r2SCAN run on monoclinic HfO2 in P21/c, Sr on Hf's site, net spin 0 μB at charge 0 and 1 μB at charge -1, in a metastable form at charge 0 (remark: one charge is never the lowest (negative U); such values missed their lab check) finished: ħω_eff, charge state q = 0, along the 0/-1 configuration coordinate = 39 meV, Franck–Condon relaxation energy in charge state -1 after a vertical transition from charge state 0 = 3.93 eV, Huang–Rhys factor in charge state -1, starting from the geometry of charge state 0 = 140, ħω_eff, charge state q = -1, along the 0/-1 configuration coordinate = 26 meV
HSE06 run on ordered Hf0.5Zr0.5O2 in Pc, no. 7, Mg substituting for Hf, overall spin moment 1 μB when the defect charge is -1, 0 μB when it is -2 (remark: one charge is never the lowest (negative U); such values missed their lab check) finished: ħω_eff, charge state q = -1, along the -1/-2 configuration coordinate = 32 meV, Franck–Condon relaxation energy in charge state -2 after a vertical transition from charge state -1 = 1.43 eV, Huang–Rhys factor in charge state -2, starting from the geometry of charge state -1 = 34, ħω_eff, charge state q = -2, along the -1/-2 configuration coordinate = 38 meV, free-to-bound emission linewidth at 0 K (electron capture in charge state -1) = 0.58 eV
DD-r²SCAN run on A-La2O3, Y substituting for La, overall spin moment 1 μB when the defect charge is +1, 0 μB when it is 0 (remark: such values missed their lab check) finished: ħω_eff, charge state q = +1, along the +1/0 configuration coordinate = 22 meV, Franck–Condon relaxation energy in charge state 0 after a vertical transition from charge state +1 = 1.15 eV, Huang–Rhys factor in charge state 0, starting from the geometry of charge state +1 = 42, ħω_eff, charge state q = 0, along the +1/0 configuration coordinate = 23 meV, free-to-bound emission linewidth at 0 K (electron capture in charge state +1) = 0.46 eV
HSE06 run on cubic In2O3, Ga substituting for In, indium site having 6 oxygen neighbours, mean distance 2.18 Å, excess of spin-up over spin-down worth 1 μB at charge +1 and 0 μB at charge 0 (remark: such values missed their lab check) finished: ħω_eff, charge state q = +1, along the +1/0 configuration coordinate = 25 meV, Franck–Condon relaxation energy in charge state 0 after a vertical transition from charge state +1 = 1.19 eV, Huang–Rhys factor in charge state 0, starting from the geometry of charge state +1 = 33, ħω_eff, charge state q = 0, along the +1/0 configuration coordinate = 33 meV, free-to-bound emission linewidth at 0 K (electron capture in charge state +1) = 0.52 eV
r2SCAN run on InGaZnO4 in P2/m, no. 10, O vacancy defect next to a Zn vacancy defect, cation-ordered cell, O site with 2 Ga + 2 Zn neighbours and average bond length 1.99 Å, M = 1 μB at charge +1, M = 0 μB at charge 0 (remark: one charge is never the lowest (negative U); such values missed their lab check) finished: ħω_eff, charge state q = +1, along the +1/0 configuration coordinate = 32 meV, Franck–Condon relaxation energy in charge state 0 after a vertical transition from charge state +1 = 0.41 eV, Huang–Rhys factor in charge state 0, starting from the geometry of charge state +1 = 7.9, ħω_eff, charge state q = 0, along the +1/0 configuration coordinate = 37 meV, free-to-bound emission linewidth at 0 K (electron capture in charge state +1) = 0.37 eV
r2SCAN run on wurtzite ZnO, Ag substituting for Zn, overall spin moment 1 μB when the defect charge is 0, 0 μB when it is -1 (remark: such values missed their lab check) finished: ħω_eff, charge state q = 0, along the 0/-1 configuration coordinate = 14 meV, Franck–Condon relaxation energy in charge state -1 after a vertical transition from charge state 0 = 0.56 eV, Huang–Rhys factor in charge state -1, starting from the geometry of charge state 0 = 24, ħω_eff, charge state q = -1, along the 0/-1 configuration coordinate = 17 meV
DD-r²SCAN run on beta-Si3N4, Cd substituting for Si, overall spin moment 1 μB when the defect charge is +1, 2 μB when it is 0 (remark: the spin is unsure; a lower electronic state was found; one vibration describes it poorly; such values missed their lab check) finished: ħω_eff, charge state q = +1, along the +1/0 configuration coordinate = 79 meV, Huang–Rhys factor in charge state 0, starting from the geometry of charge state +1 = 110, ħω_eff, charge state q = 0, along the +1/0 configuration coordinate = 37 meV, free-to-bound emission linewidth at 0 K (electron capture in charge state +1) = 0.90 eV
DD-r²SCAN run on diamond cubic Si in Fd-3m, vacancy of Si, net spin 1 μB at charge +1 and 0 μB at charge 0 (remark: the spin is unsure; a lower electronic state was found; may be wrong, to judge by measurements; such values missed their lab check) finished: ħω_eff, charge state q = +1, along the +1/0 configuration coordinate = 15 meV, Franck–Condon relaxation energy in charge state 0 after a vertical transition from charge state +1 = 0.50 eV, Huang–Rhys factor in charge state 0, starting from the geometry of charge state +1 = 36, ħω_eff, charge state q = 0, along the +1/0 configuration coordinate = 14 meV, free-to-bound emission linewidth at 0 K (electron capture in charge state +1) = 0.14 eV